{"formula": "PdZnP₂O₇", "sg": "Imma", "case": "(0 1 0) surface plane", "xc": "r2SCAN", "ionisation energy [eV]": 5.75}
{"formula": "KCa₂Si₃O₉H", "sg": "P-1", "case": "(1 0 0) surface plane", "xc": "r2SCAN", "ionisation energy [eV]": 6.60}
{"formula": "Mg2ZnS3", "sg": "Cc", "case": "(010) surface", "xc": "r2SCAN", "ionisation energy [eV]": 6.69}
{"formula": "TaBi₃O₇", "sg": "C222₁", "case": "(1 1 0) surface plane", "xc": "r2SCAN", "ionisation energy [eV]": 4.43}
{"formula": "CdAg₂SiS₄", "sg": "Pc", "case": "(0 1 0) surface plane", "xc": "r2SCAN", "ionisation energy [eV]": 5.95}
{"formula": "HgAg₂SiSe₄", "sg": "I-42m", "case": "(0 0 1) surface plane", "xc": "r2SCAN", "ionisation energy [eV]": 5.10}
{"formula": "rhombohedral Bi₂Te₃", "sg": "R-3m", "case": "(0001) surface plane", "xc": "r2SCAN", "ionisation energy [eV]": 5.67, "measured": "Bi2Te3 (R-3m): ionisation energy = 5.3 eV (photoemission threshold)"}
{"formula": "Sr₂KSi₄O₁₀F", "sg": "P-1", "case": "(1 1 0) surface plane", "xc": "r2SCAN", "ionisation energy [eV]": 4.85}